When Sc$_2$MoSi$_2$ [#12] is calculated with DFT (r2SCAN), the shear modulus of elasticity is 69 GPa and the Young's modulus E is 172 GPa. We ran DFT (r2SCAN) on Ti$_4$Au$_4$N$_3$ [#187] and found that its shear modulus of elasticity is 68 GPa and its Young's modulus E is 182 GPa. When PtIn [#191] is calculated with DFT (r2SCAN), the shear modulus of elasticity is 63 GPa and the Young's modulus E is 164 GPa. We ran DFT (r2SCAN) on Cs$_2$Zr$_3$Nb$_6$Sn$_4$C$_6$ [#148] and found that its shear modulus of elasticity is 31 GPa and its Young's modulus E is 75 GPa. When oxammite ((NH$_4$)$_2$C$_2$O$_4$·H$_2$O) is calculated with DFT (r2SCAN), the shear modulus of elasticity is 12 GPa and the Young's modulus E is 32 GPa. When SmYGe$_2$ [#63] is calculated with DFT (r2SCAN), the shear modulus of elasticity is 53 GPa and the Young's modulus E is 130 GPa. We ran r2SCAN+rVV10 on LaAcO$_2$S [#156] and found that its shear modulus of elasticity is 50 GPa and its Young's modulus E is 130 GPa. When TcPt15S16 [No. 12] is calculated with DFT (r2SCAN), the shear modulus of elasticity is 50 GPa and the Young's modulus E is 134 GPa.